Calculated properties

Calculations on Mg2HfO4 (C2/m) (-2.25% biaxial strain in the (100) plane) with PBEsol yield a volume per atom of 12 Å³/atom.